DFT results

hexagonal ordered AlTe0.5Se0.5 (P-6m2, No. 187) was studied in MACE-MPA-0+D3(BJ) (machine-learned potential), where its volume per atom equals 27.3 A^3/atom.